- orthorhombic Sc6MnGa5 (space group Immm), (001) surface plane, t_film = 20.8 Å: SevenNet-l3i5 (machine-learned potential) surface formation energy 0.83 J/m²